DFT results

| Formula | Case | Theory | Remark | Total energy minus the energies of bulk rutile (P42/mnm) and isolated HCl at 0 K [meV per cation] | Energy of the parent bulk crystal relative to bulk rutile (P42/mnm) [meV per cation] |
|---|---|---|---|---|---|
| a free-standing (001) film of 6 cation layers cut from anatase (I41/amd) TiO2 | 2×2 cell, with 3 HCl taken up on each face per 57 Å² cell | one-shot HSE06 on r2SCAN+rVV10 orbitals and geometries | not checked against measurements; these methods wrongly put other TiO2 phases below rutile | -69.9 | -90.5 |